Crystal  Symmetry  Case  Functional  Remark  Result
Au3BaSi  Pm-3m  -  PBEsol  without LO-TO splitting  top optical phonon 273 cm⁻¹
BiLi2SbTe4  P2/m  -  HSE06  -  calculated smallest direct gap 1.384 eV
nickel(II) stannate  R-3  -2.25% strain along [11-20], no Poisson relaxation  PBEsol  -  lowest optical phonon at the zone centre (negative if imaginary) 141.1 cm⁻¹
TiNb2Si2  P4/mbm  -  PBEsol  -  resistivity at 300 K 27.4 μΩ cm
ScLuAs2O8  I-4m2  [001], [100] shear strain component = +3%  PBEsol  without LO-TO splitting  top optical phonon 887 cm⁻¹
ordered RhCo2Al0.5Ga2.5  I4/mmm  -  PBEsol  -  elastic constant C13 160.1 GPa; elastic constant C33 299.9 GPa; elastic constant C44 115.3 GPa; largest spin moment on one atom 0.242 μB; Poisson's ratio (Hill average) 0.312; longitudinal speed of sound in a polycrystal 5.845 km/s
GaVF6  R-3  +2.25% (0001) biaxial strain  r²SCAN  -  largest spin moment on one atom 1.656 μB; energy relative to the unstrained cell 1.553 meV/atom; mean in-plane stress, positive in tension 0.890 GPa
AlIrTaLi  F-43m  +3% (001) biaxial strain  r²SCAN  -  energy relative to the unstrained cell 21.89 meV/atom; mean in-plane stress, positive in tension 7.972 GPa
Zr3TaCN3  Amm2  -  PET-MAD-S 1.6 (machine-learned potential)  without LO-TO splitting  top optical phonon 610 cm⁻¹
ScSeF  Cmcm  -  PBEsol  -  calculated band gap 1.33 eV
BaCu2  P6/mmm  -  PET-OMat-S (machine-learned potential)  -  energy of formation -0.02 eV per atom
wurtzite magnesium telluride  -  +0.75% (0001) biaxial strain  PBEsol  without LO-TO splitting  top optical phonon 257 cm⁻¹
SnIn2TeO8  Cmmm  -  r2SCANh  -  calculated band gap 2.38 eV
AlAgSiTeSe3  P1  -  PET-OMAD-S (machine-learned potential)  -  shear modulus (Hill average) 19.53 GPa; Young's modulus (Hill average) 49.57 GPa; highest zone-centre vibration of the computed cell 401.8 cm⁻¹; energy of mixing from AgAlSiTe4 and AgAlSiSe4 in the I-4 structure 8.005 meV/atom; Poisson's ratio (Hill average) 0.269; longitudinal speed of sound in a polycrystal 3.532 km/s
KBC  P-6m2  -  HSE06  -  calculated smallest direct gap 1.624 eV
ScCoIr2B2  Cccm  -  PBEsol  -  density of states within about 0.4 eV of the Fermi level 0.458 states/eV per atom; shear modulus (Hill average) 127.1 GPa; Young's modulus (Hill average) 328.2 GPa; highest zone-centre vibration of the computed cell 819.4 cm⁻¹; Poisson's ratio (Hill average) 0.291; longitudinal speed of sound in a polycrystal 6.030 km/s
BaCuBiSe3  P21/m  -  PBEsol  doubtful  mean electronic relative permittivity 10.15; mean lattice thermal conductivity at 300 K 0.975 W/(m K); mean lattice thermal conductivity at 300 K with a single isotope of each element 0.977 W/(m K); long-wavelength refractive index (mean over directions) 3.187
K2HfWO6  Fm-3m  -  HSE06  -  calculated smallest direct gap 3.392 eV
In3MgBa2  Cm  at p = 2 GPa  PBEsol  -  calculated band gap 0.00 eV
InScS3  P21/m  -  r2SCAN+D3(BJ)  -  lowest optical phonon at the zone centre (negative if imaginary) 27.90 cm⁻¹
NaCa2BiO  P4/mmm  -  HSE06  -  calculated band gap 1.33 eV
ordered Sn0.25Ge0.125Si0.625  Cmm2  -  MS0  -  energy of formation 0.15 eV per atom
orthorhombic indium orthovanadate  -  +1.5% biaxial strain in (100), no Poisson relaxation  PBEsol  -  calculated smallest direct gap 3.113 eV
Ti3MoRu2  P4/mmm  -  r²SCAN  -  density of states within about 0.2 eV of the Fermi level 0.632 states/eV per atom
Ga2ZnAuLa  I-4m2  -  HSE12+SOC  -  calculated band gap 0.00 eV
Ga2Pt4HfY  P-6m2  -  HSE06  -  calculated band gap 0.00 eV
Pd2MgAs  Fm-3m  -  PET-OMAD-S (machine-learned potential)  -  volume 15.4 Å³ per atom
FeNi2Te4  C2/m  -  r2SCAN+rVV10+SOC  -  density of states within about 0.2 eV of the Fermi level 0.713 states/eV per atom
InPd  Pnma  -  HSE06  -  lowest optical phonon at the zone centre (negative if imaginary) 59.31 cm⁻¹
strontium zincate  Pnma  at p = 8 GPa  rigid-ion Morse (force field)  -  lowest optical phonon at the zone centre (negative if imaginary) 35.22 cm⁻¹
Al3Rh2Ti  P4/mmm  -  r²SCAN  -  energy of formation -0.91 eV per atom
PtMo3Ti4  Pmmm  -  BEEF-vdW  -  density of states within about 0.2 eV of the Fermi level 1.082 states/eV per atom